monoclinic SrPbLaF7 (Cm) | DFT-PBEsol | ρ_calc 6.36 g/cm³
MgRh4Ir4 (P-3m1) | DFT-r2SCAN | enthalpy of formation -0.1 eV per atom
monoclinic NaTlO (C2/m) | r²SCAN+rVV10 | magnetic moment 0.0 μB/atom
Ba2MgCl6 (Fm-3m) | DFT-r2SCAN | magnetic moment 0.0 μB/atom
hexagonal ZrH2O (P6_3/mmc) | vdW-DF3-opt2 | magnetic moment 0.0 μB/atom
CaRh2PtB2 (Cmmm) | DFT-r2SCAN | hyperbolic window width ΔE 0.00 eV | C* value in CIELAB colour space 4 | color coordinate L* 79 | a* value 0.00 | CIELAB yellow-blue coordinate b* 4 | minimum ħω_p over polarizations 3.45 eV
orthorhombic Ga2SiO5 (Pnma) | DFT-r2SCAN | calculated bandgap energy 4.2 eV
ScNi2Ga (Fm-3m) | DFT-PBEsol | phonon contribution to the resistivity at T = 300 K along the best-conducting axis 18.86 micro-ohm cm | resistivity anisotropy ρ_max/ρ_min 1.00 | electron-phonon resistivity at 77 K in the Ziman approximation 3.56 micro-ohm cm | temperature coefficient of the phonon-limited resistivity at 300 K 0.35 % per K | Drude relaxation time at 300 K 9.1 fs | PBEsol plasma energy 5.35 eV
ZnTe (F-43m) | DFT-r2SCAN | ρ_calc 5.61 g/cm³ | E_compound − E_competing phases -402 meV atom⁻¹ | cohesion energy 2.44 eV per atom; vs expt.: density 5.7 g/cm³ (300 K), cohesive energy 2.4 eV per atom
hexagonal KNbS2 (P6_3/mmc) | r²SCAN+rVV10 | ρ_calc 4.09 g/cm³ | E_compound − E_competing phases -20 meV atom⁻¹ | cohesion energy 4.88 eV per atom
monoclinic Zr3TiGe2O12 (C2) | PBE0 | ρ_calc 5.80 g/cm³
rhombohedral Ni3N (nickel nitride) (R-3c) | DFT-PBEsol | room-temperature resistivity 27 micro-ohm cm; vs expt.: Ni3N (P6322): resistivity 152 μΩ cm (300 K)